DFT results

With PET-MAD-S 1.6 (machine-learned potential), we obtain for NaCl-type HfC (110) (film thickness 11.3 Å) a surface energy σ of 3.78 J/m^2. Experiment gives HfC (phase not stated) a mean surface energy of 1.825 J/m² (1773 K, multiphase equilibrium).

With r²SCAN+D3(BJ), we obtain for Li₃Al₂ (10-11) in R-3m, No. 166 (film thickness 11.1 Å) (remark: doubtful: it includes the strain energy of another functional's geometry) a surface energy σ of 1.07 J/m^2.